Simulation summary

With LAK on r²SCAN geometries, we obtain for an O atom (of a hydroxyl; neighbours Ga at 1.93 Å (which has 4 O), Zn at 2.00 Å (4 O), Ga at 2.29 Å (5 O); H at 0.968 Å; 0.97 Å from the defect) at interstitial H (charge +1; as a hydroxyl; nearest metals Ga at 2.5 Å, Zn at 2.5 Å, Ga at 2.7 Å, Ga at 3.4 Å and In at 3.4 Å) in amorphous InGaZnO₄ cooled from the melt at 270 K/ps (remark: such values missed their lab check; a learned potential made the glass) an oxygen-17 quadrupolar coupling C_Q of -6.85 MHz and a quadrupole asymmetry parameter η of 0.40.